Calculated properties

| formula | system | theory | remark | result |
|---|---|---|---|---|
| Zn/Ta co-doped zinc-blende GaN (33.3% Zn and 16.7% Ta, as fractions of cation sites) | cell and ions relaxed to zero stress, single Ga24Zn16Ta8N48 SQS cell | PBEsol | the same calculation in HSE06 missed its lab check | theoretical E_gap (counting any defect levels) 0.75 eV |
| SrTiO3 (perovskite, 8 f.u. cell, 5 Hf in place of Ti) | one SQS supercell relaxed to zero stress, P1 symmetry | HSE06 on r²SCAN+rVV10 geometries | not checked against measurements | theoretical E_gap 4.23 eV |
| wurtzite GaN with Mg on 16.7% of the cation sites and Hf on 16.7% of the cation sites | stress-free, one quasi-random Ga32Mg8Hf8N48 cell, lowest unconstrained path found for polarization reversal in 48 formula units | HSE06 on r²SCAN+rVV10 geometries | - | theoretical E_gap (at the transition state) 2.87 eV |
| rock-salt Zn0.67Mg0.33O with 2.08% Ge substitution and 2.08% compensating cation vacancies (both per cation site) | cell and ions relaxed to zero stress, single Zn30Mg16GeO48 SQS cell | HSE06 on r²SCAN+rVV10 geometries | this method missed its lab check | theoretical E_gap (counting any defect levels) 3.47 eV |
| monoclinic ZrO2 (P21/c) alloyed with Sc and Nb at 3.12% and 3.12% of the metal sites, respectively | cell and ions relaxed to zero stress, single Zr30ScNbO64 SQS cell | HSE06 | not checked against measurements | theoretical E_gap (counting any defect levels) 4.64 eV |
| layered-hexagonal Al0.67Sc0.33N (constrained flat) with O at a 6.25% anion-site fraction and cation vacancies at a 2.08% cation-site fraction for charge balance | cell and ions relaxed to zero stress, single Al31Sc16N45O3 SQS cell | HSE06 on r²SCAN+rVV10 geometries | this method missed its lab check | theoretical E_gap (counting any defect levels) 2.93 eV |
| monoclinic P21/c phase of ZrO2 with 6.25 cat.% La, a compensating O-vacancy site fraction of 1.56% and an uncompensated one of 1.56% | cell and ions relaxed to zero stress, single Zr30La2O62 SQS cell | PBEsol | not checked against measurements | theoretical E_gap (counting any defect levels) 0.29 eV |
| ZrO2:Y (Pca2₁, 6.25% cation-site substitution, 1.56% of O sites vacant for charge balance) | Zr30Y2O63 SQS (one configuration), (111) film strained biaxially by -2%, collective polarization reversal, anions crossing the cation planes, Pbcm-mediated | HSE06 on r²SCAN+rVV10 geometries | - | theoretical E_gap (at the transition state) 4.62 eV |
| Y-doped, O-deficient Pca2_1 ZrO2 with Y on 6.25% of cation sites and O vacancies on 1.56% (charge-compensating) plus 1.56% (uncompensated) of the O sites | cell relaxed to zero stress, single Zr30Y2O62 SQS, all units switched together via the tetragonal structure | HSE06 on r²SCAN+rVV10 geometries | - | theoretical E_gap (at the transition state) 2.06 eV |
| Ruddlesden–Popper Ba3Zr2O7 | - | DD-PBE0 on r²SCAN+rVV10 geometries | functionals give different space groups | theoretical E_gap 5.13 eV |
| antipolar orthorhombic Pbca Hf0.5Zr0.5O2 with a lanthanum cation fraction of 6.25% and a compensating oxygen-vacancy concentration of 1.56% of O sites | epitaxially strained to the (111) plane of the polar phase at +2% biaxial strain, in its own lowest-energy orientation, single Hf15Zr15La2O63 SQS | PBEsol | not checked against measurements | theoretical E_gap (counting any defect levels) 3.76 eV |
| Hf0.5Zr0.5O2 in the monoclinic P21/c phase | epitaxially strained to the (111) plane of the polar phase at +2% biaxial strain, in its own lowest-energy orientation, single Hf16Zr16O64 SQS | LDA | not checked against measurements | theoretical E_gap 3.96 eV |
| antipolar orthorhombic Pbca ZrO2 with a scandium cation fraction of 6.25% and a compensating oxygen-vacancy concentration of 1.56% of O sites | epitaxially strained to the (001) plane of the polar phase at -3% biaxial strain, in its own lowest-energy orientation, single Zr30Sc2O63 SQS | HSE06 on r²SCAN+rVV10 geometries | not checked against measurements | theoretical E_gap (counting any defect levels) 5.00 eV |
| anatase polymorph of TiO2 with substitution of 2 Ti by Sb and 2 O by N in every 8 formula units | stress-free Pmm2 phase, lowest-energy configuration sampled | DD-PBE0 on r²SCAN+rVV10 geometries | not checked against measurements | theoretical E_gap 2.75 eV |
| Sr- and Ta-codoped o-ZrO2 (Pca2₁), Sr at 3.12% and Ta at 6.25% of the cation sublattice | cell and ions relaxed to zero stress, single Zr29Ta2SrO64 SQS cell | HSE06 | not checked against measurements | theoretical E_gap (counting any defect levels) 5.27 eV |
| orthorhombic Pca2_1 ZrO2 doped with Ge on 6.25% of the cation sites, with uncompensated vacancies on 3.12% of the O sites | stress-free, single Zr30Ge2O62 special quasirandom structure, collective polarization reversal through the Pbcm intermediate with oxygen crossing the cation planes | HSE06 on r²SCAN+rVV10 geometries | - | theoretical E_gap (at the transition state) 3.69 eV |
| polar orthorhombic (Pca21) HfO2 with Ti on 6.25% of the cation sites | (111) film, equibiaxial strain -2%, one SQS realization, cell contents Hf30Ti2O64 | HSE06 on r²SCAN+rVV10 geometries | not checked against measurements | theoretical E_gap (counting any defect levels) 4.74 eV |
| rutile TiO2 with 2 Y for Ti and 1 O vacancy in 8 formula units | lowest arrangement found, (110) film at +2% biaxial strain, space group Imm2 | DD-PBE0 on r²SCAN+rVV10 geometries | not checked against measurements; for one orientation of the dopants | theoretical E_gap 4.04 eV |
| 180° domain wall parallel to (11-20) in MgSe (wurtzite, P6_3mc) | inversion domain boundary running along the armchair direction | r²SCAN+rVV10 | not checked against measurements; small changes of the gap are unreliable | theoretical E_gap (of a single domain, on the supercell's k-mesh) 3.33 eV; theoretical E_gap (with the walls, on the supercell's k-mesh) 3.27 eV; valence band maximum relative to that of a single domain 0.08 eV; CBM relative to the single-domain CBM 0.02 eV |
| GaN in the flat-layer P6_3/mmc-type hexagonal structure (planarity imposed), 8.33% of cation sites occupied by Y | Ga44Y4N48 SQS supercell, one configuration, coherent with wurtzite (0001) at -2% biaxial strain | PBEsol | the same calculation in HSE06 missed its lab check | theoretical E_gap (counting any defect levels) 1.74 eV |
| polar orthorhombic (Pca21) ZrO2 with Ba on 6.25% of the cation sites and compensating vacancies on 3.12% of the O sites | (111) film at +2% biaxial strain, one quasi-random Zr30Ba2O62 cell | HSE06 on r²SCAN+rVV10 geometries | not checked against measurements; the polar phase is strongly distorted | theoretical E_gap (counting any defect levels) 5.21 eV |
| perovskite-phase CaTiO3 with 1 nitrogen and 1 fluorine co-substituted for oxygen in every 8 formula units | relaxed to zero stress, lowest-energy configuration sampled, SG P1 | LDA | not checked against measurements | theoretical E_gap 2.14 eV |
| polar orthorhombic (Pca21) ZrO2 with Ca on 3.12% of the cation sites and compensating vacancies on 1.56% of the O sites | clamped to the polar phase's (111) plane at -3% biaxial strain, in its own lowest orientation, one quasi-random Zr31CaO63 cell | r²SCAN+rVV10 | not checked against measurements | theoretical E_gap (counting any defect levels) 3.95 eV |
| antipolar orthorhombic (Pbca) HfO2 with Te on 6.25% of the cation sites | stress-free, one quasi-random Hf30Te2O64 cell | HSE06 on r²SCAN+rVV10 geometries | not checked against measurements | theoretical E_gap (counting any defect levels) 4.62 eV |
| tetragonal (P42/nmc) ZrO2 with Ge on 3.12% of the cation sites and uncompensated vacancies on 3.12% of the O sites | stress-free, one quasi-random Zr31GeO62 cell | r²SCAN+rVV10 | not checked against measurements | theoretical E_gap (counting any defect levels) 1.56 eV |
| wurtzite ZnO with Mg on 50% of the cation sites | (0001) film at +2% biaxial strain, one quasi-random Zn24Mg24O48 cell, uniform polarization reversal through the layered hexagonal structure | HSE06 on r²SCAN+rVV10 geometries | - | theoretical E_gap (at the transition state) 3.87 eV |
| 180° domain wall on the (010) plane of Pca2_1 HfO2 | tetragonal motif preserved, 0.5 u.c. polar-layer shift, strains εaa = 0% and εbb = -1.5% transverse to the polarization | r²SCAN+rVV10 | not checked against measurements | theoretical E_gap (of a single domain, on the supercell's k-mesh) 5.00 eV; theoretical E_gap (with the walls, on the supercell's k-mesh) 4.92 eV; valence band maximum relative to that of a single domain 0.08 eV; CBM relative to the single-domain CBM 0.00 eV |
| monoclinic (P21/c) Hf0.5Zr0.5O2 with Gd on 6.25% of the cation sites and compensating vacancies on 1.56% of the O sites | clamped to the polar phase's (001) plane at 0% biaxial strain, in its own lowest orientation, one quasi-random Hf15Zr15Gd2O63 cell | HSE06 on r²SCAN+rVV10 geometries | not checked against measurements; 4f levels left out | theoretical E_gap (counting any defect levels) 5.36 eV |
| antipolar orthorhombic Pbca Hf0.5Zr0.5O2 with a scandium cation fraction of 6.25% and a compensating oxygen-vacancy concentration of 1.56% of O sites | epitaxially strained to the (111) plane of the polar phase at -2% biaxial strain, in its own lowest-energy orientation, single Hf15Zr15Sc2O63 SQS | HSE06 on r²SCAN+rVV10 geometries | not checked against measurements | theoretical E_gap (counting any defect levels) 5.05 eV |
| layered-hexagonal GaN with zero layer buckling imposed | film constrained in plane to the (0001) net of the wurtzite phase, equibiaxial strain +3% | r2SCAN | the same calculation in HSE06 missed its lab check | theoretical E_gap 1.94 eV |
| polar orthorhombic (Pca21) ZrO2 with Ti on 6.25% of the cation sites | epitaxially strained to the (111) plane of the polar phase at -3% biaxial strain, in its own lowest-energy orientation, single Zr30Ti2O64 SQS | HSE06 on r²SCAN+rVV10 geometries | not checked against measurements | theoretical E_gap (counting any defect levels) 4.77 eV |
| (001)-oriented rock-salt SrO/BaO superlattice | 1 + 1 cation planes per period, cell relaxed to zero stress, P4/mmm | DD-PBE0 on r²SCAN+rVV10 geometries | not checked against measurements; its symmetry isn't settled | theoretical E_gap 4.26 eV |